Calculated properties

| crystal | symmetry | system | method | remark | net magnetic moment [μB per atom] |
|---|---|---|---|---|---|
| Zr3TiVN5 | Imm2 | - | LDA | not the ground state | 0.12 |
| TaCrAlC | P63mc | (10-10) surface, 5.1 Å film | PBEsol | - | 0.32 |
| RhIr2Cr | No. 40 | - | PBEsol | - | 0.10 |
| RbMgCrBr6 | P312 | (11-20) surface, 13.3 Å film | HISS | - | 0.33 |
| LaNiO6I | P312 | (11-20) surface, 10.4 Å film | r2SCAN | - | 0.11 |
| (100) Ni2DyGe2 surface | No. 139 | 4.0 Å film | PBEsol | - | 0.95 |
| Cu3Ag2 | - | (101) slab, about 8 Å thick, with Ti for the outermost Ag | r2SCAN | - | 0.22 |
| (100) Ir3VTi4 surface | No. 139 | 6.5 Å film | PBEsol | - | 0.23 |
| Rh3Mn2Ge | - | (010) slab, about 13 Å thick (on the ordered crystal's own axes), with Re for the outermost Mn | r2SCAN | - | 1.39 |
| MnCoO4 | C2/m | sheet, 1 layer | HISS | - | 0.67 |
| Nb2MnSi2 | P4/mbm | (100) surface, 6.3 Å film | r2SCAN | not the ground state | 0.42 |
| LiMnF4 | P21/c | - | LDA+U | - | 0.67 |
| (10-10) MnBaP2S8 surface | No. 147 | 10.0 Å film | r2SCAN | - | 0.25 |
| Ni5Cu | P4/mmm | (110) surface, 5.2 Å film | r2SCAN | doubtful | 0.65 |
| (10-10) Mn2TiO6 surface | No. 162 | 8.3 Å film | r²SCAN+rVV10 | not the ground state | 0.67 |
| KPrTe4 | P4/nbm | (100) surface, 10.2 Å film | GAM | - | 0.34 |